Computed values

Ba3SrTa2O9 (P-3m1)
functional: DFT-LDA
computed largest energy gap near the Fermi level: 3.358 eV
computed energy separation between the highest filled and lowest empty states: 3.358 eV

In2AlAsSb2 (P1)
functional: hybrid DFT (HSE06)
remark: doubtful
589 nm refractive index: 4.169

Rb2AgRhCl6 (P-3m1)
functional: DFT-LDA
electron band mass: 1.30 mₑ

MnAu2Zn, (110)-cut slab, slab thickness of about 9 Å
functional: DFT (PBEsol)
magnetic moment per atom: 1.04 μ_B/atom

Zr6Al2P (P31m), neutral aluminum-on-phosphorus antisite defect, 54 atoms per supercell
functional: DFT (r2SCAN)
density of states within about 0.4 eV of the Fermi energy: 0.961 states/eV per atom

SrPt2ZnGe, (100) film, about 9 Å thick (on the ordered crystal's own axes)
functional: HSE12s
computed band-gap energy: 0.00 eV

Ta2VO6 (C2/m), chlorine dopant on an oxygen site (next to 1 Ta), 1/24 substitution
functional: DFT (PBEsol)
remark: doubtful
net spin magnetization integrated over the cell: 11 μB

TiTaMn, (110)-cut slab, approx. thickness 11 Å, Hf instead of the outermost Mn
functional: DFT-LDA
density of states within about 0.2 eV of the Fermi energy: 1.009 states/eV per atom

delta-Pd2Al3 (P-3m1)
functional: hybrid DFT (HSE06)
density of states within about 0.4 eV of the Fermi energy: 0.200 states/eV per atom

chalcopyrite silver indium selenide, iridium dopant on a silver site, 1/8 substitution
functional: vdW-DF-cx
remark: doubtful: the moment doesn't fit the electron count, so bands are partly filled on this k-mesh
net spin magnetization integrated over the cell: 1.11 μB
maximum local spin moment: 0.543 μB

SrCuGa2Al (I-4m2), (100)-oriented surface, film 4.2 angstroms in thickness
functional: DFT (PBEsol)
γ_surf: 1.04 J/m^2

Cd3ZnSe2Te2 (Pm)
functional: hybrid DFT (HSE06)
computed largest energy gap near the Fermi level: 1.358 eV
computed energy separation between the highest filled and lowest empty states: 1.358 eV